Calculated properties

Calculations on Ti₅InAl₄ (space group P4/mmm) with PET-MAD-S 1.6 (machine-learned potential) yield a bulk modulus of 109 GPa.

With DFT-LDA, we obtain for Ba2PdO4 (space group Cmmm) a bulk modulus of 94 GPa.

With SevenNet-0 (machine-learned potential), we obtain for MgHf3N (space group Pm-3m) a bulk modulus of 154 GPa.

With DFT (PBEsol), we obtain for BaMgAu2Zn (space group I-4m2) a bulk modulus of 59 GPa.

With DFT (PBEsol), we obtain for Ga₃AsS₂ (space group Immm) a bulk modulus of 80 GPa.

Calculations on CdHg₃Se₂STe (space group Cm) with DFT (PBEsol) yield a bulk modulus of 50 GPa.

With DFT (r2SCAN), we obtain for RuAl₂ (space group I4/mmm) a bulk modulus of 185 GPa.

With optB88-vdW, we obtain for BiSbTe₂Cl₂ (space group Pm) a bulk modulus of 26 GPa.

Calculations on Zn₅S₂Te₃ (space group I4̄m2) with MACE-MPA-0 (machine-learned potential) yield a bulk modulus of 50 GPa.

Calculations on Ni₃PdCd₈ (space group Pm3̄m) with MACE-MPA-0 (machine-learned potential) yield a bulk modulus of 63 GPa.

With DFT (r2SCAN), we obtain for BaSe3 (space group Cmcm) a bulk modulus of 20 GPa.

Calculations on CsRb₂Na₃Sb₂ (space group R3̄m) with MACE-MPA-0 (machine-learned potential) yield a bulk modulus of 12 GPa.

With DFT (PBEsol), we obtain for LaLuCu₂O₂Te₂ (space group P4mm) a bulk modulus of 81 GPa.

Calculations on Cs₂PdS₂ (space group Immm) with DFT (PBEsol) yield a bulk modulus of 35 GPa.

Calculations on Ti₂InAl (space group I4̄m2) with MACE-MPA-0 (machine-learned potential) yield a bulk modulus of 105 GPa.

With DFT (PBEsol), we obtain for YHfPt₄Al₂ (space group P6̄m2) a bulk modulus of 164 GPa.

Calculations on Sr₄ZnMg (space group P4/mmm) with hybrid DFT (HSE06) yield a bulk modulus of 17 GPa.

With hybrid DFT (HSE06), we obtain for NbRh₂ (space group Cmmm) a bulk modulus of 270 GPa.

Calculations on Y₃Mg₂Al (space group P4/mmm) with SevenNet-l3i5 (machine-learned potential) yield a bulk modulus of 48 GPa.

With DFT (PBEsol), we obtain for KNaHfF₆ (space group P312) a bulk modulus of 21 GPa.

With PBEsol+D4, we obtain for Rb2Li4PSb (space group Pmm2) a bulk modulus of 20 GPa.

Calculations on HgMg₄SSe₄ (space group R3m) with PET-OMAD-S (machine-learned potential) yield a bulk modulus of 48 GPa.

With HSE12, we obtain for CaMg₅As₄ (space group P3̄m1) a bulk modulus of 57 GPa.

Calculations on MgHgSn₂P₄ (space group I4̄) with MACE-MPA-0 (machine-learned potential) yield a bulk modulus of 66 GPa.